According to r²SCAN+SOC, C14H10N4O3 (P-1) has a valence-band spin splitting of 0.00 meV, an α (VB spin splitting) of 0.00 eV Å, a conduction-band spin splitting of 0.00 meV and a conduction-band spin-splitting coefficient α of 0.00 eV Å.